Simulation summary

Formula & System & Method & Remark & Result \\
\hline
aqueous oxidation of the Si-H bond of SiH(CH3)2-H (a cluster model of hydrogen-rich SiC or SiCO) by peracetic acid & extra explicit H2O: 3, etchant: 1 mol/L, mechanism: one-step oxidation & ωB97M-V/SMD//B3LYP-D4 & this method missed its lab check; probably too high, as this functional overestimates saddles with a long O-O bond & free energy barrier from the separated reactants at 25 °C for forming Si–O and H–O bonds and breaking Si–H and O–O bonds with transfer of 2 H 136.7 kJ/mol \\
Ge–Ge oxidation in GeH(GeH3)2–GeH3 (Ge cluster model) by CH3CO3H(aq) & extra explicit H2O: 3, etchant: 1 mol/L, mechanism: one-step oxidation & LC-ωPBE-D3(BJ)/SMD//B3LYP-D4 & this method missed its lab check & transition-state Gibbs free energy relative to separated reactants, formation of 2 Ge-O bonds with Ge-Ge and O-O cleavage and H transfer at 25 °C 173.7 kJ/mol \\